First-principles data

Calculations on K3V2MoO8 (P-3m1, no. 164) with HSE yield a computed smallest direct gap of 2.36 eV.

Calculations on LiTlPbO4 (Imma, no. 74) with HSE yield a computed smallest direct gap of 1.96 eV, a computed band gap with SOC of 1.96 eV and a computed minimum direct band gap with spin-orbit coupling of 1.96 eV.

With HSE, we obtain for SrCo3(PO4)3 (Imma, no. 74) a computed smallest direct gap of 1.52 eV.

With HSE, we obtain for Ac2ScMoO6 (P21/c, no. 14) a computed smallest direct gap of 3.01 eV.